Simulation summary

## TeSe5 (space group P1)
DFT-PBE results
V/N: 30 Å3/atom

## GeSc2SeTe2S (space group Imm2)
PET-OMAD-S (machine-learned potential) results
V/N: 25 Å3/atom